Calculated properties

| crystal | space group | system | functional | remark | result |
|---|---|---|---|---|---|
| rocksalt magnesium oxide | - | copper substitutional on magnesium (Cu_Mg), charge 0, spin 1/2, about D4h symmetry, nucleus: O with 1 Cu at 2.03 Å and 5 Mg at 2.11 to 2.17 Å, 2.03 Å from the atom with the most spin, mean of 2 alike | DD-PBE0 on HSE06 geometries | - | ¹⁷O isotropic hyperfine coupling constant -36.9 MHz; anisotropic ¹⁷O hyperfine coupling constant b (A∥ = a + 2b) -11.2 MHz; electric quadrupole interaction constant eQV_zz/h of O-17 -2.51 MHz; integrated spin magnetization in the atom's Voronoi volume 0.059 electrons |
| added oxygen atom in amorphous Ti38B25N37 | - | in one cell, at the highest saddle of the easiest endless path, with nearby atoms B 1.49, B 1.69, B 1.73, Ti 2.04, Ti 2.61 Å away | DFT-r2SCAN | a learned potential made the glass | imaginary mode frequency of O, lowest of three, host atoms frozen 216 cm⁻¹; rigid-host ν_vib(O) for the middle of the three modes 427 cm⁻¹; ω_max of the three O vibrational modes in the frozen-host approximation 586 cm⁻¹ |
| α-quartz silica | P3221, #154 | hafnium–fluorine complex (Hf_Si–F_i), M_tot = 0 μ_B at q = +1, M_tot = 1 μ_B at q = 0, metastable state at q = +1 | DFT-HSE06 | the same atoms are lower as another defect | generalized coordinate change ΔQ, charge states +1/0 6.00 amu^½ Å; max. atomic displacement, +1/0 0.89 Å |
| transition-state structure for O diffusing into the Pt(111) slab | - | most weakly bound O adatom at a coverage of 14.8 atoms/nm² (7 per cell), the rest remaining adsorbed, between its most stable surface site and its most stable subsurface site within 2.15 Å of the surface | rev-vdW-DF2 | the saddle leads to a state with a displaced host atom | maximum displacement d_max of any host atom in response to all O in the supercell 1.37 Å; O-induced host strain energy (supercell total for all O atoms) 4.23 eV |
| H-covered GaN(0001) surface | - | neutral Sb atom on N's site, θ(H) = 3/4, in-plane cell area 1.05 nm² | r²SCAN+rVV10 | - | Sb Bader charge, sixth atomic layer -0.70 e |
| IGZO | P2/m, #10 | gallium–lithium complex (Ga_Zn–Li_Zn), Ga and Zn ordered in rows, charge +1, spin 1/2, about C1 symmetry, nucleus: Li with 4 O at 1.92 to 2.03 Å, part of the defect, 2.01 Å from the atom with the most spin | DFT-HSE06 | - | ⁷Li isotropic hyperfine coupling constant -3.15 MHz; lithium-7 axial hyperfine parameter (A∥ − a_iso)/2 2.62 MHz; nuclear quadrupole coupling constant of lithium-7 -0.14 MHz; integrated spin magnetization in the atom's Voronoi volume -0.004 electrons; spin-up minus spin-down p occupation in the atom's PAW sphere -0.001 electrons |
| otherwise clean GaAs(110) | - | reaction Al(CH3)2* → AlCH3* + CH3* (decomposition of an adsorbed fragment; the group's CH3 moves to a surface Ga atom that is bonded to its site, and its Al atom bonds to a surface As atom that is two bonds from its site) at two bonded surface atoms (Ga-CH3 and As-Al(CH3)2), 1.35 nm² cell | r²SCAN+rVV10 | the surface rearranged as it relaxed | R(C-Ga) in the transition-state geometry, new bond 2.03 Å; R(Al-As) in the transition-state geometry, new bond 2.47 Å; transition-state interatomic distance of the Al–C bond broken in the reaction 2.67 Å; minimum possible magnitude of the imaginary frequency at the saddle point 59 cm⁻¹ |
| interstitial F in amorphous In-Ga-Zn oxide (In:Ga:Zn = 3:1:2) | - | at a site where it rests at charge -1 as a fluoride ion, with F bonded to In at 2.27 Å, In at 2.28 Å, In at 2.44 Å, Fermi level at the conduction band minimum, against ½F2 | HSE06 (relaxed in HSE06) | a learned potential made the glass; not checked against measurements; one site in one model; includes a lasting rearrangement of the glass | formation energy of the defect in the -1 charge state -2.86 eV |
| [Cu(C8H4O4)(H2O)5](aq) + e⁻ ⇌ [Cu(C8H4O4)(H2O)2]⁻(aq) + 3 H2O | - | ligand, in any protonation state: phthalate | LC-ωPBE-D3(BJ)/SMD//B3LYP-D4 with no outer waters and a literature proton hydration energy | the same calculation in ωB97M-V/SMD missed its lab check; the method's mean absolute error on like measurements is 0.44 V | standard electrode potential vs SHE 0.47 V |
| PH adsorbed on Al/Cu-terminated η2-CuAl(001) (axes b < c < a) | - | - | rev-vdW-DF2 | this method missed its lab check | formation energy relative to PH3(g) and H2(g) -1.08 eV |
| a 5-layer stack of MoSe2 in AbA BcB CaC AbA CaC stacking | - | sites lettered from the bottom, anions in capitals | DFT (LDA) | not checked against measurements | interlayer spacing between layers 1 and 2 from the bottom (nearest atomic planes) 3.039 Å; interlayer spacing between layers 2 and 3 from the bottom (nearest atomic planes) 3.046 Å; interlayer spacing between layers 3 and 4 from the bottom (nearest atomic planes) 3.046 Å; interlayer spacing between layers 4 and 5 from the bottom (nearest atomic planes) 3.039 Å |
| wurtzite gallium nitride | - | iron–lithium complex (Fe_Ga–Li_i), charge 0, Cs symmetry, local vibrational mode: the 2nd highest of 6, mostly of atoms other than the defect's Li | PBEsol at r²SCAN's lattice | may lie within the host's longitudinal optical band | harmonic vibrational wavenumber 728 cm⁻¹ |